Simulation summary

Crystal, Symmetry, System, Theory, Remark, Result
reaction Ti(N(CH3)2)3Cp(g) + 2 [Al(N(CH3)2)3]2(g) → Al3Ti(s) + AlCp(g) + 15 CH3NCH2(g) + 15/2 H2(g), -, -, r²SCAN+rVV10//rev-vdW-DF2, "this method missed its lab check, putting depositions too far uphill", electronic reaction energy ΔE_r 29.01 eV; Gibbs free energy of reaction at 200 °C and 1 bar partial pressure of each gas 11.01 eV; Gibbs free energy of reaction at 300 °C and 1 bar partial pressure of each gas 7.86 eV; Gibbs free energy of reaction at 400 °C and 1 bar partial pressure of each gas 4.69 eV
pristine (0001) facet of α-phase Al₂O₃, -, "surface Al atom (bonded to 3 O, and to O of the adsorbate; 0.5 Å above the adsorbate-free surface's top heavy atom) beside reacted acetic acid (split into C2H3O2 (on Al) and H (on O)), surface coverage 0.73 nm⁻²", r²SCAN ΔSCF on r²SCAN+rVV10 geometries, other products may be lower, Al 2p3/2 binding energy shift relative to the substrate peak 0.10 eV; Al 2p3/2 BE shift from the substrate line (initial-state part only) -0.36 eV; final-state contribution to the Al 2p3/2 core-level shift relative to the substrate peak 0.46 eV
amorphous In-Ga oxide (In:Ga = 2:1), -, "In atom (bonded to 6 O; 2.78 Å from the defect) at interstitial H (charge -1; as a hydroxyl; nearest metals In at 2.4 Å, In at 2.6 Å, In at 2.7 Å, In at 2.8 Å and Ga at 3.1 Å)", LAK on r²SCAN geometries, "such values missed their lab check, which had only other elements; a learned potential made the glass; metals trap two of the electrons, and in HSE06 such forms are almost never as stable as charge +1", quadrupole coupling constant C_Q of ¹¹⁵In 226 MHz
amorphous In-Ga-Zn-O (In:Ga:Zn = 1:3:6), -, "O atom (of a hydroxyl; neighbours Zn at 1.97 Å (which has 4 O), Zn at 2.18 Å (4 O), In at 2.20 Å (6 O); H at 0.974 Å; 0.97 Å from the defect) at interstitial H (charge -1; as a hydroxyl; nearest metals Zn at 2.5 Å, Zn at 2.6 Å, In at 2.7 Å, Ga at 3.0 Å and Zn at 3.0 Å)", HSE06 on r²SCAN geometries, "such values missed their lab check; a learned potential made the glass; it may ionize in a larger cell; metals trap two of the electrons, and in HSE06 such forms are almost never as stable as charge +1; includes a lasting rearrangement of the glass", oxygen-17 quadrupolar coupling C_Q -6.25 MHz; electric field gradient asymmetry parameter 0.75
non-crystalline SiO₂ with an areal fluorine density of 4.1 atoms nm⁻², -, "Mo(CO)6 adsorbed, 1.45 nm² supercell", HSE06-D3(BJ)//r²SCAN+rVV10, not checked against measurements; one patch of a glass that a learned potential made; the slab has a lower form, E_ads of the molecule (negative = bound) -0.74 eV
β-silicon carbide, -, "V_{Si}, total spin moment of 0 μB in the 0 charge state and 1 μB in the -1 charge state, with a metastable structure in the -1 charge state", DD-r²SCAN, the spin is unsure; may be a broken-symmetry spin state; such values missed their lab check, "vertical emission energy for radiative capture of an electron by the defect in charge state 0 0.53 eV; vertical optical ionization energy, electron to the conduction band, initial charge state -1 1.06 eV; vertical emission energy for radiative hole capture at charge state -1 1.55 eV; vertical hole photoionization energy of the defect in charge state 0 2.07 eV"
amorphous In-Ga-Zn oxide (In:Ga:Zn = 1:1:2), -, "Zn atom (bonded to 4 O; to 5 O without the defect; 2.04 Å from the defect) at an O vacancy (charge 0; the missing O was bonded to 1 Ga and 3 Zn; nearest metals Ga at 1.4 Å, Zn at 1.7 Å, Zn at 2.0 Å, Zn at 2.2 Å and In at 2.9 Å)", HSE06 on r²SCAN geometries, such values missed their lab check; a learned potential made the glass, ⁶⁷Zn NQCC (C_Q) -28.7 MHz
"Ca/Ti co-doped zinc-blende AlN (4.17% Ca and 4.17% Ti, as fractions of cation sites)", -, "zero stress, one Al₄₄Ca₂Ti₂N₄₈ special quasirandom structure (SQS)", PBEsol, not checked against measurements, lattice parameter a 4.419 Å
gaseous GeCl2(thf), -, name: dichloro(tetrahydrofuran)germanium, ωB97M-V//ωB97X-D3(BJ), not checked against measurements, "ionisation energy (vertical) 9.18 eV; adiabatic IE 8.46 eV; electron affinity (adiabatic, anion in loosely held pieces) 0.95 eV; VDE of the anion (dissociated into weakly bound fragments) 1.89 eV"
reaction AlH(acac)* → Al(acac)* + H* on Al/Co-terminated CoAl(110), -, acac: acetylacetonate, harmonic transition-state theory on RPBE//rev-vdW-DF2, -, "lg(k_rev/s⁻¹) at 300 °C, site-normalised, unit coverages 12.1"
rutile stannic oxide, #136, "Ga_{Sn}, q = -1", r2SCAN, -, off-center displacement of Ga 0.00 Å
a-Al₂O₃/SnO(001) heterostructure, -, mean line of the regular Sn atoms inside the SnO in a stack, PBEsol on HSE06+D3(BJ) geometries, one small model of the interface, σ of the initial-state Sn 3d core-level shifts over atoms 0.06 eV
CH₃C on Cu(111), -, surface cell area 0.9 nm², rev-vdW-DF2, -, "work function at a coverage of 4.4 per nm² 3.92 eV; q_Bader per adsorbate (average, 4.4 nm⁻²) -0.45 e; work function at a coverage of 5.5 per nm² 3.71 eV; q_Bader per adsorbate (average, 5.5 nm⁻²) -0.44 e; work function at a coverage of 6.7 per nm² 3.55 eV; q_Bader per adsorbate (average, 6.7 nm⁻²) -0.43 e"
*CH₂N → *HCN + *H over Ni(111), -, -, rev-vdW-DF2, -, "breaking C-H bond distance at the TS 1.47 Å; imaginary frequency of the transition state (magnitude, rigid slab) 910 1/cm; net atomic Bader charges summed over the adsorbate in the transition state -0.73 e; ZPE difference between transition state and initial state -0.18 eV"
β-silicon nitride, -, "Nb_{Si}, spin state with total moment 1 μB for defect charge 0 and 2 μB for defect charge -1", r2SCAN, this method missed its lab check, acceptor ionization energy (0/−) 3.33 eV; E_CBM - E(0/−) 1.65 eV
the reaction CH3CH(CH3)OH* → CH3C(CH3)OH* + H* on Ru(0001) precovered with 1.9 (EtCp) per nm², -, 1.59 nm² cell, harmonic transition-state theory on optB88-vdW//rev-vdW-DF2, "the same calculation in rev-vdW-DF2 missed its lab check on clean surfaces' barriers; any barrier to entering the layer is left out; may be too fast, as any rise to the separated fragments isn't counted", "log10 of the reactive sticking coefficient at 300 °C, neglecting site blocking by the layer -5.7"